Calculated properties

BaZnTiSe4 in P4/nbm
functional: DFT-PBEsol
bulk modulus B_0: 30 GPa